DFT results

We ran r2SCAN0 on orthorhombic HfRb2O3 [Cmc21] and found that its theoretical direct band gap is 5.51 eV, its volumetric mass density is 4.81 g/cm3 and its E_hull (compound itself excluded from the hull) is 92 meV per atom.
We ran r2SCAN+rVV10 on Na3Cu3SeS2 [Cmcm] and found that its theoretical E_g is 1.1 eV.
We ran r2SCAN meta-GGA on hexagonal BaRbSb(11-24) surface [P63/mmc] and found that its surface formation energy is 0.3 J m-2.
We ran r2SCAN meta-GGA on Y3AuO [Cmcm] and found that its mean imaginary relative permittivity ε″ due to interband transitions in the 800–2500 nm range is 26.7, its average C_abs/V of a small sphere in water (λ = 700–1350 nm) is 6.3 μm² per μm³ and its average C_abs/V of a small sphere in water (λ = 400–700 nm) is 28.9 μm² per μm³.